Calculated properties

B3LYP-D4/C-PCM gives Ga–N bond cleavage in Ga(NH2)2(NH3)-NHGa(NH2)2(NH3) (a cluster model of GaN) by HF2⁻ in aqueous solution (3 further explicit waters, etchant at 1 mol/L, a path on which the metal first binds the new group) (remark: this method missed its lab check; the metal has fewer neighbors than in many solids, so may react far more easily than its film; the metal may hold too few waters; ωB97M-V's barriers on metals are below measured ones; forms with a further bridge, which can be much lower, were left out) a Gibbs free energy increase at 25 °C between the two points that define the ωB97M-V barrier of 54.6 kJ mol⁻¹.